Computed values

- InAuAg2 (P4/mmm): PBEsol (remark: doubtful: the cell and its end members may not have kept one structure) ΔE_mix vs. Pm-3m Ag3In and Pm-3m Au3In -37.76 meV atom⁻¹